Crystal & System & Functional & Remark & Result \\
\hline
OH-terminated m-HfO₂(1̄11) (terminal OH: 2.3 nm⁻², bridging OH: 2.3 nm⁻²) & Cl atom (in Cl3Ge; bonded to Ge, and to Hf of the surface; one of 2 alike) of reacted GeCl4 (split into Cl3Ge (on Hf and O) and Cl (on Hf)), adsorbed at a surface density of 0.76 × 10¹⁴ per cm² & r2SCAN ΔSCF on r2SCAN+rVV10 geometries & not checked against measurements; other products may be lower & Cl 2p3/2 XPS chemical shift referenced to the Cl atom bonded to Ge in the free GeCl₄ molecule -2.77 eV; initial-state contribution to the Cl 2p3/2 core-level shift relative to Cl bonded to Ge in gas-phase GeCl₄ -1.27 eV; final-state component ΔE_final of the Cl 2p3/2 shift from Cl bonded to Ge in GeCl₄ gas -1.50 eV \\
α-cristobalite SiO₂(101) surface with 4.9 single silanol groups per nm² & Cl atom (in a molecule with no bond to the surface; bonded to Hf; one of 2 alike) of intact adsorbed HfCp2Cl2, adsorbed at a surface density of 0.61 × 10¹⁴ per cm² & r2SCAN ΔSCF on r2SCAN+rVV10 geometries & not checked against measurements & core-level Cl 2p3/2 binding-energy shift (relative to Cl bonded to Hf in gaseous HfCp2Cl2) 0.08 eV; initial-state part of the Cl 2p3/2 shift (relative to Cl bonded to Hf in gaseous HfCp2Cl2) 0.60 eV; final-state (screening) part of the Cl 2p3/2 shift (relative to Cl bonded to Hf in gaseous HfCp2Cl2) -0.52 eV \\
clean (1̄11) face of ZrO₂ in the monoclinic phase & Cl atom (bonded to Si, and to Zr of the surface; one of 2 alike) of intact adsorbed SiCl4, adsorbed at a surface density of 0.75 × 10¹⁴ per cm² & HSE06 ΔSCF on r2SCAN+rVV10 geometries & not checked against measurements; at best metastable, as a reacted form is lower & Cl 2p3/2 XPS chemical shift referenced to the Cl atom bonded to Si in the free SiCl₄ molecule -2.43 eV \\
bare (111)-oriented rhodium surface & Cl atom (bonded to Nb, and to 2 Rh of the surface; one of 2 alike) of intact adsorbed NbCl5, adsorbed at a surface density of 1.01 × 10¹⁴ per cm² & PBEsol ΔSCF on r2SCAN+rVV10 geometries & not checked against measurements; at best metastable, as a reacted form is lower & ΔEB(Cl 2p3/2) + Φ(adsorbate-free surface), relative to the average over 5 Cl bonded to Nb in gaseous NbCl₅ -1.84 eV \\
clean amorphous Al₂O₃ surface & Cl atom (bonded to Al, and to Al of the surface; Cl-Al 2.28 Å, Cl-surface Al 2.29 Å) of intact adsorbed AlCl3, adsorbed at a surface density of 0.90 × 10¹⁴ per cm² & PBEsol ΔSCF on r2SCAN+rVV10 geometries & not checked against measurements; one small patch, and a learned potential made the glass; partly dissociated, with a bond stretched by over 18%; a bond of the surface opens & Cl 2p3/2 XPS chemical shift referenced to the Cl atom bonded to Al in the free AlCl₃ molecule -0.53 eV \\
bare Co(0001) & Cl atom (bonded to Ta, and to 2 Co of the surface; one of 2 alike) of intact adsorbed TaCl5, coverage 1.19 per nm² & PBEsol ΔSCF on r2SCAN+rVV10 geometries & not checked against measurements & ΔEB(Cl 2p3/2) + Φ(adsorbate-free surface), relative to the average over 5 Cl bonded to Ta in gaseous TaCl₅ -1.93 eV \\
AlN(101̄0) with 1 ML of NH₂ on Al and 1 ML of H on N (1 ML = one per top-layer atom of that element) & Cl atom (bonded to Mo; Cl-Mo 2.31 Å) of intact adsorbed MoO2Cl2, adsorbed at a surface density of 1.08 × 10¹⁴ per cm² & PBEsol ΔSCF on r2SCAN+rVV10 geometries & not checked against measurements & Cl 2p3/2 XPS chemical shift referenced to the Cl atom bonded to Mo in the free MoO₂Cl₂ molecule -3.89 eV \\
bare (111)-oriented copper surface & Cl atom (in Cl2MoO; bonded to Mo, and to Cu of the surface; one of 2 alike) of the adsorbed product of the step MoO2Cl2 → MoOCl2* + O*, adsorbed at a surface density of 1.14 × 10¹⁴ per cm² & PBEsol ΔSCF on r2SCAN+rVV10 geometries & not checked against measurements; not fully relaxed in its magnetic state; the product may have lower forms & ΔBE(Cl 2p3/2) vs. Cl bonded to Mo in MoO₂Cl₂(g) (adsorbate-free surface work function Φ added) -2.80 eV \\
ZnO(0001) (wurtzite, hydroxylated, 5.6 bridging OH/nm²) & Cl atom (bonded to Zn of the surface; accepting an H bond from O) of reacted SiHCl3 (split into Cl2HSi (on O) and Cl (on Zn)), adsorbed at a surface density of 0.92 × 10¹⁴ per cm² & r2SCAN ΔSCF on r2SCAN+rVV10 geometries & not checked against measurements; the slab has an unscreened polarization field; other products may be lower & Cl 2p3/2 XPS chemical shift referenced to the Cl atom bonded to Si in the free SiHCl₃ molecule -5.32 eV; initial-state contribution to the Cl 2p3/2 core-level shift relative to Cl bonded to Si in gas-phase SiHCl₃ -3.59 eV; final-state component ΔE_final of the Cl 2p3/2 shift from Cl bonded to Si in SiHCl₃ gas -1.73 eV \\
bare Ir(111) & Cl atom (in Cl3W; bonded to W, and to Ir of the surface; one of 2 alike) of the adsorbed product of the step WCl4* → WCl3* + Cl* (earlier: WCl5 dissociates at its bond to Cl), coverage 0.98 per nm² & r2SCAN ΔSCF on r2SCAN+rVV10 geometries & not checked against measurements; the product may have lower forms & ΔBE(Cl 2p3/2) vs. Cl bonded to H in HCl(g) (adsorbate-free surface work function Φ added) -3.09 eV; Cl 2p3/2 BE shift, initial-state part (adsorbate-free surface WF added, reference: Cl bonded to H in gas-phase HCl) 1.31 eV; electronic relaxation part of the work-function-corrected chlorine 2p3/2 XPS shift vs. Cl attached to H in HCl vapour (Φ of the adsorbate-free surface added) -4.40 eV \\